According to TM, NiSbO2 (C2221) has a density of states within about 0.2 eV of the Fermi level of 0.145 states/eV per atom, a spin polarisation near the Fermi level of -63.63 % and a largest spin moment on one atom of 0.961 μB.
According to r2SCAN, a CuPd2Mg6(11-20) slab (P-3m1) (9.1 Å thick layer) (remark: doubtful) has a density of states within about 0.2 eV of the Fermi level of 0.377 states/eV per atom.
At the HSE06 level, a Nb8Ta3(001) slab (C2/m) (6.2 Å thick layer) shows a density of states within about 0.2 eV of the Fermi level of 0.794 states/eV per atom.
According to HSE12, an Y3AsS2(11-20) slab (P-3m1) (9.8 Å thick layer) has a density of states within about 0.2 eV of the Fermi level of 0.448 states/eV per atom.
According to r²SCAN+rVV10, a Co6W7(10-11) slab (R-3m) (8.1 Å thick layer) has a density of states within about 0.2 eV of the Fermi level of 1.013 states/eV per atom.
At the BLYP level, the (100) surface of SrIr2Si2 (P4/nmm) (4.1 Å film) (remark: doubtful) shows a density of states within about 0.2 eV of the Fermi level of 0.358 states/eV per atom.
According to r2SCAN, AlRu3Ta4 (P4/mmm) has a density of states within about 0.2 eV of the Fermi level of 0.820 states/eV per atom.
At the r2SCAN level, an Al5WTi6(010) slab (Cmmm) (12.3 Å thick layer) shows a density of states within about 0.2 eV of the Fermi level of 0.990 states/eV per atom.
At the EV93 level, the (11-20) surface of ZnSnSbBi (R3m) (6.8 Å film) shows a density of states within about 0.2 eV of the Fermi level of 0.595 states/eV per atom.
At the r2SCAN level, the (110) surface of TiVAl2 (P4/mmm) (3.8 Å film) shows a density of states within about 0.2 eV of the Fermi level of 0.475 states/eV per atom, a spin polarisation near the Fermi level of -10.34 % and a largest spin moment on one atom of 0.836 μB.
At the PBEsol level, an Al3IrFe2(101) slab (P4/mmm) (11.0 Å thick layer) shows a density of states within about 0.2 eV of the Fermi level of 0.690 states/eV per atom, a spin polarisation near the Fermi level of -28.63 % and a largest spin moment on one atom of 2.699 μB.
At the r2SCAN level, an Al3Ir(100) slab (P42/mnm) (6.5 Å thick layer) shows a density of states within about 0.2 eV of the Fermi level of 0.395 states/eV per atom.
According to SCAN+rVV10, InAg3Mg2 (P-3m1) has a density of states within about 0.2 eV of the Fermi level of 0.225 states/eV per atom.
According to r2SCAN, an AgCo2(10-11) slab (P-3m1) (6.7 Å thick layer) has a density of states within about 0.2 eV of the Fermi level of 0.708 states/eV per atom, a spin polarisation near the Fermi level of -63.31 % and a largest spin moment on one atom of 2.032 μB.
At the r2SCAN level, a GaPdRuZr(100) slab (I-4m2) (6.3 Å thick layer) shows a density of states within about 0.2 eV of the Fermi level of 0.746 states/eV per atom.
According to rev-vdW-DF2, a GaRhRuZr(110) slab (F-43m) (11.0 Å thick layer) has a density of states within about 0.2 eV of the Fermi level of 0.500 states/eV per atom.
According to PBEsol, the (100) surface of SrCa2Zn2 (Cmmm) (6.6 Å film) (remark: doubtful) has a density of states within about 0.2 eV of the Fermi level of 0.904 states/eV per atom.
At the LDA level, a (101) film of ZnPtTi4 (approximately 9 Å thick) shows a density of states within about 0.2 eV of the Fermi level of 1.054 states/eV per atom.
At the vdW-DF2 level, the (001) surface of Zr6NO2 (Pnnm) (14.6 Å film) shows a density of states within about 0.2 eV of the Fermi level of 0.672 states/eV per atom.
At the TM level, a (010) film of Ga2CoMg (~7 Å thick, indexed on the ordered crystal's axes) shows a density of states within about 0.2 eV of the Fermi level of 0.645 states/eV per atom.
At the WC level, a (001) film of lithium ytterbium oxide (approximately 7 Å thick) shows a density of states within about 0.2 eV of the Fermi level of 1.926 states/eV per atom.
According to r²SCAN+rVV10, an Au3O4(010) slab (P21/c) (13.6 Å thick layer) has a density of states within about 0.2 eV of the Fermi level of 0.593 states/eV per atom.
According to r2SCAN, Ni2W (Immm) has a density of states within about 0.2 eV of the Fermi level of 0.562 states/eV per atom and a mean Fermi velocity of 4.398 10⁵ m/s.
According to HISS, a (10-10) film of PdRhAs (~11 Å thick, indexed on the ordered crystal's axes) has a density of states within about 0.2 eV of the Fermi level of 0.222 states/eV per atom.